Task: estimate the hybrid DFT (HSE06) result for tetragonal LiO6RuSr2(100) surface (I4/m, #87) (film thickness 10.9 Å).
Answer: ionization potential (IP) 6.26 eV

Task: estimate the r2SCAN+D3(BJ) result for a 2D sheet of trigonal Br6Li2U (P-31c, #163) (layer count 2) (remark: not the ground state).
Answer: ionization potential (IP) 6.26 eV

Q: What does r2SCAN+rVV10 give for a neutral Te-on-Se antisite (next to 3 Mo) in a sheet of WMo2Se3Te3 (27-atom cell) (remark: doubtful)?
A: The ionization potential (IP) is 5.06 eV.

Task: estimate the HISS result for rhombohedral ILi2O6Y(11-20) surface (R-3, #148) (film thickness 7.7 Å).
Answer: ionization potential (IP) 7.90 eV

Q: What does HISS give for orthorhombic MgN2Sn(100) surface (film thickness 14.8 Å)?
A: The ionization potential (IP) is 5.68 eV.

Q: What does DFT-PBEsol give for monoclinic NiO6V2(001) surface (C2/c, #15) (film thickness 8.0 Å)?
A: The ionization potential (IP) is 7.22 eV.

Q: What does DFT (LDA) give for the (110) surface of CdCN2 (I-42d) (10.3 Å film)?
A: The ionization potential (IP) is 6.28 eV.

Q: What does DFT (r2SCAN) give for trigonal Cl6Mn2Pb(11-20) surface (P-31m, #162) (film thickness 12.9 Å)?
A: The ionization potential (IP) is 6.44 eV.